First-principles data

The C-H pair (C off-centre on a vacant Ni site and interstitial H) in NiSi in Pnma (MnP type structure, 96-site supercell, 2.71 Å apart, sharing 1 host neighbour, C beside 4 Si and 1 Ni, H beside 3 Ni and 2 Si) was studied in r2SCAN meta-GGA, where its closest H-Ni contact equals 1.67 Å.